DFT results

Compound; Case; Method; d_min(Ru–Al) [angstrom]; Ru-Al bond length (max) [angstrom]; Length of the shortest ruthenium–ruthenium bond [angstrom]; Maximum bond distance r_max(Ru–Ru) [angstrom]; Ru(surface)-C(adsorbate) bond distance [angstrom]; Ru(surface)-O(adsorbate) bond distance [angstrom]
bare RuAl(110); "surface Ru atom (bonded to 6 Al and 4 Ru, and to C and O of the adsorbate; 0.1 Å above the adsorbate-free surface's top heavy atom) beside intact adsorbed acetic acid, coverage 1.00 per nm²"; r²SCAN+rVV10; 2.54; 2.73; 2.90; 3.05; 2.09; 2.21